| crystal | symmetry | case | method | result | measured |
|---|---|---|---|---|---|
| cubic CsPbCl3 | Pm-3m | -0.8% biaxial strain in the (111) plane | PBEsol | unit-cell edge length a 5.605 Å; ρ 4.212 g/cm^3; average nearest-neighbor distance 3.029 Å; shortest Cl–neighbor distance in the first coordination shell 2.802 Å; maximum first-shell bond length around chlorine 2.802 Å; relative change in the (111) interplanar spacing 1.127 % | unstrained CsPbCl3 (cubic perovskite, Pm-3m): a = 5.61 Å, density 4.168 g/cm³ (323 K, X-ray) |
| HgZn3S4 | P3m1 | - | r²SCAN | harmonic average of the effective mass of holes over crystal directions 0.580 m_0 | - |
| LaY2LuO6 | Pm | - | MACE-MPA-0+D3(BJ) (machine-learned potential) | Voigt–Reuss–Hill shear modulus 46.78 GPa; E_VRH 125.9 GPa | - |
| Ir4SiGe | P-6m2 | - | r²SCAN | theoretical energy gap 0.00 eV | - |
| TiBaO₂S | No. 25 | - | r²SCAN | theoretical energy gap 1.79 eV | - |
| Ir₂TiZn | No. 225 | - | r²SCAN | formation energy per atom -0.80 eV/atom | - |
| Cr₂MoSi₆ | No. 21 | -2.4% biaxial strain in the (001) plane, other dimensions held | PBE | ΔE vs. the undeformed cell 23.01 meV/atom; ⟨σ∥⟩ (tension positive) -12.98 GPa | - |
| CsCl-type RuSc | - | - | TPSS | DOS within ~0.2 eV of EF 0.877 states/eV per atom; Fermi-surface average of vF 5.335 10⁵ m/s | - |